First-principles data

gaseous Ge(SiH3)3, name: tris(silyl)germanium
functional: ωB97M-V without VV10//ωB97X-D3(BJ)
magnitude of the dipole moment: 0.03 D

a-HfO2 (6.7 OH/nm²), reaction [C6H6N]* + Ru(tmm)(CO)3 → [C6H6N]Ru(tmm)(CO)2* + CO (Ru(tmm)(CO)3 = tricarbonyl(trimethylenemethane)ruthenium) at a full inhibitor layer of aniline (bound by aniline + OH* → C6H6N* + H2O; 4.2 per nm²), less one molecule per cell,, supercell area 1.19 nm², p_gas = 10 Pa
functional: transition-state theory on optB88-vdW//r2SCAN+rVV10
remark: not checked against measurements; from a constrained structure, not a true saddle; one patch of a glass that a learned potential made; with estimated vibrations
log10 of the forward rate constant from the adsorbed state (s⁻¹) at 250 °C: -9.2

Si dangling bond (backed by two Si and one O) with added H near the interface of HfO2/nitrided SiO2 on Si(001), d = 0.4 Å into Si, interface 4: lower Si(001)/SiO2
functional: HISS
remark: one site in one model; a lower structure may be missing; the same calculation in HSE06 missed its lab check
energy released on binding a free H atom, with the defect in charge state 0 both before and after: 3.72 eV
binding energy referenced to a single H atom in vacuum (p-type limit with EF at the Si VBM, positive for exothermic binding): 3.38 eV
BE relative to gas-phase atomic H (EF = (EC + EV)/2 of Si, positive = favorable binding): 3.72 eV
H binding energy with respect to the isolated atom, Fermi energy at the conduction-band edge of Si (positive if binding is favourable): 3.72 eV

4H-silicon carbide, point defect Li_{C}, 4H, C k site, -1 charge state, off-center Li, resembling a vacancy–interstitial pair, free-carrier scattering neglected, defect concentration 1×10²⁰ cm⁻³, 300 K, RTA
functional: PBEsol (partly with r2SCAN force constants) + T-matrix and Boltzmann transport
remark: the same calculation in r2SCAN missed its lab check on dopants that give free carriers; the defect's scattering is probably a little low; from a small supercell, whose images affect the defect strongly
phonon frequency at 50% cumulative lattice thermal conductivity: 2.6 THz
phonon mean free path (MFP) at which cumulative κ reaches 50% of the total: 1400 nm